Computed values

Within DFT (LDA), orthorhombic LaGa3 (Pmmn) is found to have an electronic DOS in a window of about ±0.2 eV centered on the Fermi energy of 0.281 states/eV per atom.
Within TM, tetragonal RuTiAl (I4mm) (under +6.75% shear between [110] and [001]) is found to have an electronic DOS in a window of about ±0.2 eV centered on the Fermi energy of 0.885 states/eV per atom, a mean carrier speed at the Fermi energy of 2.005 10⁵ m/s, a spin polarization near the Fermi level of -4.46 %, a largest local magnetic moment (spin contribution) of 0.413 Bohr magnetons, a strain energy of 22.72 meV/atom and a σ_shear of 7.216 GPa.
Ru2RhAl3 (Cmmm) was studied in OFR2, where its electronic DOS in a window of about ±0.2 eV centered on the Fermi energy equals 0.647 states/eV per atom.
Within DFT-PBEsol, tetragonal YTiS (P4/nmm) is found to have an electronic DOS in a window of about ±0.2 eV centered on the Fermi energy of 0.851 states/eV per atom, a spin polarization near the Fermi level of -44.19 %, an isotropic shear modulus μ (Hill approximation) of 50.79 GPa, a modulus of elasticity (Hill average) of 129.8 GPa, an elastic stiffness c11 of 152.1 GPa and an elastic stiffness c12 of 117.3 GPa.
Within DFT-r2SCAN, orthorhombic CoGe2 (Pnnm) (constrained to the IrGe2 lattice) is found to have an electronic DOS in a window of about ±0.2 eV centered on the Fermi energy of 0.360 states/eV per atom and a largest local magnetic moment (spin contribution) of 0.924 Bohr magnetons.
Within mBEEF, orthorhombic Ta2HfAsP2 (Amm2) is found to have an electronic DOS in a window of about ±0.2 eV centered on the Fermi energy of 0.632 states/eV per atom.
trigonal SrMgAu2Sn2 (P-3m1) (constrained to the SrMgAu2Ga2 lattice) was studied in DFT-PBEsol, where its electronic DOS in a window of about ±0.2 eV centered on the Fermi energy equals 0.355 states/eV per atom.
Within DFT-r2SCAN, cubic Hf8CN (Fm-3m) is found to have an electronic DOS in a window of about ±0.2 eV centered on the Fermi energy of 1.045 states/eV per atom.
Within AM05, AlB2-type ZrB2 (uniaxial strain ε = -1.6% along [1-100]) is found to have an electronic DOS in a window of about ±0.2 eV centered on the Fermi energy of 0.098 states/eV per atom.
Within HISS, trigonal Fe3AlNi2 (P3m1) is found to have an electronic DOS in a window of about ±0.2 eV centered on the Fermi energy of 0.308 states/eV per atom, a spin polarization near the Fermi level of -19.47 % and a largest local magnetic moment (spin contribution) of 3.284 Bohr magnetons.
Within DFT-r2SCAN, trigonal TiSnTaS6 (P3m1) is found to have an electronic DOS in a window of about ±0.2 eV centered on the Fermi energy of 0.306 states/eV per atom.
trigonal Ta2Nb2CN (P3m1) was studied in r2SCAN+SOC, where its electronic DOS in a window of about ±0.2 eV centered on the Fermi energy equals 0.379 states/eV per atom.
Within DFT-r2SCAN, tetragonal BaLa2InN (P4/mmm) is found to have an electronic DOS in a window of about ±0.2 eV centered on the Fermi energy of 0.642 states/eV per atom, a Drude plasma energy ħω_p averaged over directions of 2.446 eV, an intraband plasma frequency ωp (E ∥ ab) of 2.484 eV, a ⟨ρλ⟩ (orientational average) of 31.58 10⁻¹⁶ Ω m² and a ρ0 × λ (∥ c) of 33.88 10⁻¹⁶ Ω m².
Within DFT (LDA), tetragonal Sm2ZnAl (P4/mmm) is found to have an electronic DOS in a window of about ±0.2 eV centered on the Fermi energy of 5.506 states/eV per atom, a mean carrier speed at the Fermi energy of 0.590 10⁵ m/s, a spin polarization near the Fermi level of 89.07 % and a largest local magnetic moment (spin contribution) of 5.638 Bohr magnetons.
hexagonal AuAg (P-6m2) was studied in DFT-r2SCAN, where its electronic DOS in a window of about ±0.2 eV centered on the Fermi energy equals 0.281 states/eV per atom, its mean carrier speed at the Fermi energy equals 13.27 10⁵ m/s, its isotropic shear modulus μ (Hill approximation) equals 28.34 GPa, its modulus of elasticity (Hill average) equals 79.14 GPa, its elastic stiffness c11 equals 165.4 GPa and its elastic stiffness c12 equals 119.6 GPa.
Within MS-PBEl, Ti2NiAl3 (P3m1) (on the lattice of Ti2AgAl3) is found to have an electronic DOS in a window of about ±0.2 eV centered on the Fermi energy of 0.742 states/eV per atom.
Within DFT-HSE06, tetragonal Mg2YIr2 (I4/mmm) is found to have an electronic DOS in a window of about ±0.2 eV centered on the Fermi energy of 0.278 states/eV per atom.
Within HSEsol+SOC, tetragonal TiWZn4 (P4/mmm) is found to have an electronic DOS in a window of about ±0.2 eV centered on the Fermi energy of 0.250 states/eV per atom.
tetragonal YZrP2 (P4/mmm) was studied in r2SCAN+D3(BJ), where its electronic DOS in a window of about ±0.2 eV centered on the Fermi energy equals 0.323 states/eV per atom, its mean carrier speed at the Fermi energy equals 7.545 10⁵ m/s, its Drude plasma energy ħω_p averaged over directions equals 5.225 eV, its intraband plasma frequency ωp (E ∥ ab) equals 5.105 eV, its Drude plasma energy ħω_p along the c axis equals 5.456 eV and its ⟨ρλ⟩ (orientational average) equals 14.76 10⁻¹⁶ Ω m².
TaB (Cmcm) (+1.5% uniaxial strain along [001]) was studied in PBEsol+SOC, where its electronic DOS in a window of about ±0.2 eV centered on the Fermi energy equals 0.200 states/eV per atom and its mean carrier speed at the Fermi energy equals 5.987 10⁵ m/s.
Within DFT-HSE06, orthorhombic InB3Sb2As2 (Amm2) (-4.5% (001) biaxial strain) is found to have an electronic DOS in a window of about ±0.2 eV centered on the Fermi energy of 0.159 states/eV per atom, a strain energy of 43.46 meV/atom and an average in-plane normal stress (+ tensile, − compressive) of -8.773 GPa.
tetragonal Pd4S (P-421c) (uniaxial strain ε = +2% along [110]) was studied in TASK, where its electronic DOS in a window of about ±0.2 eV centered on the Fermi energy equals 0.489 states/eV per atom.
Within SCAN, tetragonal ZnCoB (P4/nmm) is found to have an electronic DOS in a window of about ±0.2 eV centered on the Fermi energy of 0.208 states/eV per atom.
Within DFT-PBEsol, beta-Sn (I41/amd) (+2% (110) biaxial strain) is found to have an electronic DOS in a window of about ±0.2 eV centered on the Fermi energy of 0.487 states/eV per atom, a mean carrier speed at the Fermi energy of 12.35 10⁵ m/s, a Drude plasma energy ħω_p averaged over directions of 8.894 eV, a ⟨ρλ⟩ (orientational average) of 8.592 10⁻¹⁶ Ω m², a strain energy of 6.470 meV/atom and an average in-plane normal stress (+ tensile, − compressive) of 1.909 GPa.